Simulation summary

crystal	space group	case	method	remark	axial hyperfine parameter b of ⁹¹Zr (defined by A∥ = a + 2b) [MHz]
monoclinic zirconia	P2₁/c	chlorine replacing oxygen next to hafnium replacing zirconium (Cl_{O}–Hf_{Zr}), charge 0, spin 1/2, on the O site with 3 Zr at a mean 2.09 Å, about C1 symmetry, nucleus: Zr with 6 O at 2.10 to 2.27 Å and 1 Cl at 2.44 Å, with the most spin	r2SCAN on HSE06 geometries	hardly checked against measurements for such a metal; the orbital term is left out, and may be large; the isotropic part lacks core polarization; in a test radical the isotropic part was over 25% off the all-electron value	-8.42